First-principles data

Formula & Space group & Case & experiment & Method & Result \\
\hline
Mo₆N₇ & P6₃mc, No. 186 & - & - & r²SCAN & calculated density 8.72 g/cc; energy above the convex hull of competing phases 128 meV/atom; cohesive energy 5.64 eV/atom; density of states at the Fermi energy 0.37 per eV per atom \\
ZrSiSe (zirconium silicon selenide) & I4/mmm, No. 139 & - & ZrSiSe (tetragonal, P4/nmm): density = 5.98 g/cm³ (X-ray density) & r2SCAN+rVV10 & calculated density 5.94 g/cc; energy above the convex hull of competing phases 34 meV/atom; cohesive energy 5.70 eV/atom; density of states at the Fermi energy 0.18 per eV per atom \\
Co₃AlO₆ & R3, No. 146 & - & - & r²SCAN & calculated density 5.88 g/cc; energy above the convex hull of competing phases 21 meV/atom; cohesive energy 5.28 eV/atom \\
ScCuSb & P6̄m2, No. 187 & - & - & r²SCAN & calculated density 6.44 g/cc; energy above the convex hull of competing phases 72 meV/atom; cohesive energy 4.16 eV/atom; density of states at the Fermi energy 0.22 per eV per atom \\
Pb2CrTaO6 & R-3 & - & - & r²SCAN & calculated density 9.87 g/cc; energy above the convex hull of competing phases 27 meV/atom; cohesive energy 5.62 eV/atom \\
CrSn₃Ge₁₂Te₁₆ & R3m, No. 160 & - & - & r²SCAN & calculated density 5.99 g/cc; cohesive energy 3.07 eV/atom; density of states at the Fermi energy 0.096 per eV per atom \\
KMnO(PO₄) & Pna2₁, No. 33 & - & - & r2SCAN+U & calculated density 3.39 g/cc; energy above the convex hull of competing phases -22 meV/atom \\
Mg3Ga4O9 & C2/m & - & - & r²SCAN & calculated density 5.06 g/cc; energy above the convex hull of competing phases 38 meV/atom; cohesive energy 5.06 eV/atom \\
Ca₃NiP₂ & Pnma, No. 62 & - & - & r2SCAN+rVV10 & calculated density 3.15 g/cc; energy above the convex hull of competing phases 29 meV/atom; cohesive energy 4.19 eV/atom; density of states at the Fermi energy 0.13 per eV per atom \\
monoclinic BaCO3 & P21/m & - & BaCO3 (witherite, Pnma): density = 4.28 g/cm³ (approximate) & r²SCAN & calculated density 4.18 g/cc; energy above the convex hull of competing phases 15 meV/atom; cohesive energy 6.05 eV/atom \\
Na2Ge2O5 & P21/c & - & - & r²SCAN & calculated density 3.55 g/cc; energy above the convex hull of competing phases 17 meV/atom; cohesive energy 4.58 eV/atom \\
Ag₂GaAl₂C & P3̄m1, No. 164 & - & - & r²SCAN & calculated density 6.64 g/cc; energy above the convex hull of competing phases 109 meV/atom; cohesive energy 3.90 eV/atom; density of states at the Fermi energy 0.21 per eV per atom \\
Ba₂ZnHfGeO₃ & P4/nmm, No. 129 & - & - & r²SCAN & calculated density 7.33 g/cc; energy above the convex hull of competing phases 119 meV/atom; cohesive energy 5.43 eV/atom; density of states at the Fermi energy 0.09 per eV per atom \\
CsSbS₆ & Pmn2₁, No. 31 & - & - & r2SCAN+rVV10 & calculated density 3.08 g/cc; energy above the convex hull of competing phases 77 meV/atom; cohesive energy 3.14 eV/atom \\
orthorhombic dinickel germanide & - & - & - & r²SCAN & calculated density 9.10 g/cc; energy above the convex hull of competing phases 3 meV/atom; cohesive energy 4.65 eV/atom; density of states at the Fermi energy 0.51 per eV per atom \\
LiTiCoGe & F4̄3m, No. 216 & - & - & r²SCAN & calculated density 6.39 g/cc; cohesive energy 4.22 eV/atom \\
Ta₂Nb₂InC₂ & P3̄m1, No. 164 & no spin & - & r²SCAN & calculated density 10.93 g/cc; cohesive energy 7.20 eV/atom; density of states at the Fermi energy 0.341 per eV per atom \\
Ir₂CuB & P6̄m2, No. 187 & - & - & r²SCAN & calculated density 16.00 g/cc; cohesive energy 6.20 eV/atom; density of states at the Fermi energy 0.425 per eV per atom \\
ordered Ba₁.₅Sr₀.₅C₃ & P1, No. 1 & - & - & r2SCAN+rVV10 & calculated density 4.86 g/cc; energy above the convex hull of competing phases 14 meV/atom; cohesive energy 5.64 eV/atom \\
HgTe (mercury telluride) & Pmma, No. 51 & - & HgTe (F-43m): cohesive energy = 71.7 kcal/mol; HgTe (cubic, F-43m): density = 8120 kg/m³ & r²SCAN & calculated density 7.57 g/cc; energy above the convex hull of competing phases 66 meV/atom; cohesive energy 1.50 eV/atom; density of states at the Fermi energy 0.01 per eV per atom \\
LiMg₃Be₁₂HPo₈Te₈ & P1, No. 1 & no spin & - & r2SCAN+rVV10 & calculated density 5.68 g/cc; cohesive energy 3.25 eV/atom \\
Ca2N & R-3m & - & - & r2SCAN+rVV10 & calculated density 2.20 g/cc; cohesive energy 4.01 eV/atom; density of states at the Fermi energy 0.265 per eV per atom \\
ScTaIr₂SnTe & P4̄m2, No. 115 & - & - & r²SCAN & calculated density 11.65 g/cc; energy above the convex hull of competing phases 119 meV/atom; cohesive energy 6.06 eV/atom \\
Mg₁₅Hf₁₆ZrN₃₂ & P4̄m2, No. 115 & - & - & r²SCAN & calculated density 8.74 g/cc; energy above the convex hull of competing phases 7 meV/atom; cohesive energy 6.17 eV/atom; density of states at the Fermi energy 0.08 per eV per atom \\